isolated neutral N–P atom pair, lowest electronic state found, relative to the separate atoms
functional: scalar-relativistic CCSD(T)
remark: not checked against measurements
interaction energy (0.8 Å apart): 67.92 eV
interaction energy (0.9 Å apart): 36.36 eV
interaction energy (1 Å apart): 16.83 eV
interaction energy (1.1 Å apart): 5.379 eV
interaction energy (1.2 Å apart): -1.009 eV
interaction energy (1.3 Å apart): -4.298 eV

Zr2Ni7 (space group C2/m), r2SCAN structure, axes a < c < b
functional: r2SCAN
mean Fermi velocity: 2.86 ×10⁵ m/s